| Formula | Space group | System | Method | Remark | Calculated band gap [eV] | observed |
|---|---|---|---|---|---|---|
| Rh4Ni | I4/m | - | r²SCAN-L | - | 0.00 | - |
| CrMo2WN4 | P-6m2, no. 187 | (11-20) surface plane, 5.6 Å thick | HSE03+SOC | - | 0.00 | - |
| SrGe2P2 | R-3m, no. 166 | - | DFT-LDA | - | 0.00 | - |
| BiCuBaSe3 | P21/m, no. 11 | - | HSEsol | - | 1.43 | - |
| GaAlTeSe4 | I-4, no. 82 | - | r2SCAN meta-GGA | - | 1.76 | - |
| Al | P4132, no. 213 | (001) surface plane, 10.4 Å thick | GGA-PBEsol | - | 0.00 | bulk Al (phase not stated): band gap 0 eV (a metal, no gap) |
| AgPdF4 | P21/c, no. 14 | (001) surface plane, 11.2 Å thick | HISS+SOC | - | 0.67 | - |
| ordered Mg0.2Cd0.6Zn0.2Te | R3m, no. 160 | (11-20) surface plane, 9.0 Å thick | HSE06 hybrid DFT | - | 2.43 | - |
| Sr2SiO4 | Fddd, no. 70 | - | PBEsol+D3(BJ) | - | 3.93 | - |
| Pt2GeBi | Pbcm, no. 57 | - | v2-sregTM | - | 0.00 | - |
| W2O3I4 | C2/m, no. 12 | free-standing 2D crystal, 1L | SCAN+rVV10 | - | 0.00 | - |
| YLa4Se5 | I4/mmm, no. 139 | - | r2SCAN meta-GGA | - | 0.00 | - |
| MnSr3N3 | P63/m, no. 176 | (0001) surface plane, 10.4 Å thick | HSE06 hybrid DFT | doubtful | 0.36 | - |
| Cd2Hg2ZnTe5 | I-4m2 | - | HSE06 hybrid DFT | - | 0.81 | - |
| CdK2SbH | P21/m, no. 11 | (100) surface plane, 21.2 Å thick | r2SCAN meta-GGA | - | 1.14 | - |
| Ga2Zn6Mg | Immm, no. 71 | (010) surface plane, 11.1 Å thick | HSE06 hybrid DFT | - | 0.00 | - |
| ordered InP0.8As0.2 | I-4, no. 82 | - | MS2 | - | 0.78 | - |
| Ni3Ge | - | (100)-oriented slab, thickness ~9 Å, Pd replacing the outermost Ni atoms | HSE06 hybrid DFT | - | 0.00 | - |
| ordered MgGa2Sn0.5Ge0.5N4 | Amm2, no. 38 | - | DD-RSH-CAM | - | 2.32 | - |
| InNi2Lu2 | P4/mbm, no. 127 | - | r2SCAN meta-GGA | - | 0.00 | - |
| CoTi | Pnma, no. 62 | - | PBEsol+DMFT | - | 0.00 | CoTi (Pm-3m): band gap 0 eV (a metal, no gap) |
| MgLu2TiO6 | R-3 | - | HISS | - | 5.91 | - |
| Cu2ZrSi2 | I4/mmm, no. 139 | (100) surface plane, 7.4 Å thick | HSE06 hybrid DFT | - | 0.00 | - |
| InGaS2 | P63mc | - | vdW-DF-cx | - | 1.07 | - |
| BiLaCa2O6 | R-3, no. 148 | (11-20) surface plane, 9.0 Å thick | HSE06 hybrid DFT | - | 3.11 | - |
| Cu3Pt3Ti2 | R32, no. 155 | (10-10) surface plane, 6.1 Å thick | HSE12s | - | 0.00 | - |
| NiAgO2 | - | (001)-oriented slab, about 7 Å thick, orientation given in the ordered crystal's axes, with gold in place of the outermost silver | PBEsol+DMFT | - | 0.00 | - |
| Ta2RuCo5 | Cmmm | - | PBEsol+SOC | - | 0.00 | - |
| NiLa2Sb | Pnma, no. 62 | - | HSE06 hybrid DFT | - | 0.00 | - |
| Ca4Zn2Al | R-3m | - | HSE06 hybrid DFT | - | 0.00 | - |
| Mo2W4C3 | Cm, no. 8 | (010) surface plane, 4.5 Å thick | HSE06 hybrid DFT | - | 0.00 | - |
| Cs2GeBr6 | Fm-3m, no. 225 | (111) surface plane, 12.3 Å thick | GW (G0W0@r²SCAN) | - | 4.18 | - |